Calculated properties

Ga1 In1 O4 Zn1 [P2/m, #10], fluorine–fluorine complex (Fᵢ–F_O), Ga and Zn ordered in rows, charge 0, on the O site with 2 Ga at 1.89 to 1.90 Å and 2 Zn at 1.99 to 2.34 Å, atom: F with 1 Ga at 1.90 Å, 2 Zn at 1.95 to 2.16 Å, 1 F at 2.24 Å and 2 O at 2.35 to 2.36 Å, part of the defect by PBEsol ΔSCF on r²SCAN geometries (remark: such values missed their lab check, which had only other elements) → F 1s core-level binding energy shift relative to substitutional F on the O site in charge state +1 -1.13 eV
diamond cubic Si [Fd-3m, #227], fluorine–vacancy complex (Fᵢ–V_Si), charge +1, atom: F with 1 Si at 1.66 Å, part of the defect by HSE06 ΔSCF on r²SCAN geometries (remark: such values missed their lab check, which had only other elements; one k-point can split like atoms by about 0.3 eV) → F 1s core-level binding energy shift relative to interstitial F in charge state +1 -2.14 eV
alpha-quartz SiO₂, fluorine–germanium complex (Fᵢ–Ge_Si), charge -1, atom: F with 1 Ge at 1.84 Å, part of the defect by PBEsol ΔSCF on r²SCAN geometries (remark: such values missed their lab check, which had only other elements) → F 1s core-level binding energy shift relative to substitutional F on the O site in charge state +1 -7.28 eV
clean m-HfO₂(001), F atom (bonded to 2 Hf of the surface) of reacted WF6 (split into F5OW (with O from the slab, on Hf) and F (on Hf)), θ = 0.95 nm⁻² by PBEsol ΔSCF on r²SCAN+rVV10 geometries (remark: not checked against measurements; the surface is metastable, as it has a lower form; other products may be lower) → F 1s XPS chemical shift referenced to the F atom bonded to W in the free WF₆ molecule -2.42 eV
Ru(0001), with a quarter layer of O in hcp hollows (2×2), F atom (in a molecule with no bond to the surface; bonded to Cl; F-Cl 1.67 Å) of intact adsorbed ClF3, coverage 0.99 per nm² by r²SCAN ΔSCF on r²SCAN+rVV10 geometries (remark: not checked against measurements; partly dissociated, with a bond stretched by over 18%; at best metastable, as a reacted form is lower; a charge-transfer final state, so the main line may lie higher) → F 1s XPS chemical shift from F in the 1.71 Å F–Cl bond of gas-phase ClF₃ (work function of the adsorbate-free surface added) -3.54 eV, final-state (screening) part of the F 1s shift (relative to F bonded to Cl in gaseous ClF3, 1.71 Å from its heavy neighbour, after adding the adsorbate-free surface's work function) -4.38 eV
bare NiSi(010), in the setting Pnma, whose b is the shortest axis, F atom (bonded to Mo; 4.3 Å above the adsorbate-free surface's top heavy atom; one of 2 alike) of intact adsorbed MoF6, coverage 0.89 per nm² by r²SCAN ΔSCF on r²SCAN+rVV10 geometries (remark: not checked against measurements; the thin slab distorts; the surface is metastable, as it has a lower form; partly dissociated, with a bond stretched by over 18%; at best metastable, as a reacted form is lower; a charge-transfer final state, so the main line may lie higher) → F 1s XPS chemical shift referenced to F bonded to Mo in the free MoF₆ molecule after addition of the adsorbate-free surface's work function -4.58 eV, F 1s BE shift due to final-state effects, referenced to F bound to Mo in MoF₆ vapor (WF of the adsorbate-free surface added to the BE) -2.12 eV
amorphous Al2O3 with 7.2 F per nm², F atom (bonded to W, and to Al of the surface; one of 3 alike) of intact adsorbed WF6, coverage 0.90 per nm² by PBEsol ΔSCF on r²SCAN+rVV10 geometries (remark: not checked against measurements; one small patch, and a learned potential made the glass; the surface is metastable, as it has a lower form; a bond of the surface opens) → F 1s XPS chemical shift referenced to the F atom bonded to W in the free WF₆ molecule -0.81 eV
clean (100)-oriented TiN surface, F atom (bonded to Ti of the surface; one of 2 alike) of reacted XeF2 (split into Xe (on Ti) and 2 × F (on Ti)), θ = 0.86 nm⁻² by PBEsol ΔSCF on r²SCAN+rVV10 geometries (remark: not checked against measurements; other products may be lower) → F 1s XPS chemical shift referenced to F bonded to Xe in the free XeF₂ molecule after addition of the adsorbate-free surface's work function -4.61 eV